{"compound": "tetragonal Co₂TaNb", "space_group": "P4/mmm", "method": "SevenNet-0 (machine-learned potential)", "softest optical mode frequency at q = 0 (negative if unstable) [cm-1]": 11.40}
{"compound": "ZrSnS4", "system": "sheet, +2.4% uniaxial strain in its plane, at right angles to a shortest lattice vector", "method": "DFT-r2SCAN", "softest optical mode frequency at q = 0 (negative if unstable) [cm-1]": 44.04}
{"compound": "tetragonal NbTaSc₂O₈", "space_group": "I-4", "method": "MACE-MPA-0+D3(BJ) (machine-learned potential)", "softest optical mode frequency at q = 0 (negative if unstable) [cm-1]": 23.43}
{"compound": "GaInSSe", "system": "isolated sheet, both in-plane lattice constants changed by +1.5%", "method": "PET-OMat-S+D3(BJ) (machine-learned potential)", "softest optical mode frequency at q = 0 (negative if unstable) [cm-1]": 40.85}